1. copper indium telluride (Cu₂InTe₃) (Cc): r²SCAN+rVV10 Drude plasma frequency 2.95 eV, vF,rms 4.79 ×10⁵ m/s, resistivity–mean free path product (ρλ) 29.0 ×10⁻¹⁶ Ω m², plasma frequency along the direction where it is lowest 2.69 eV, largest intraband plasma frequency 3.29 eV, ρλ along the most favorable axis 23.1 ×10⁻¹⁶ Ω m²